Simulation summary

| Formula | Space group | Method | Calculated Eg (G0W0) [eV] |
|---|---|---|---|
| monoclinic Al2Te5 | C2/m | G₀W₀@r²SCAN | 1.60 |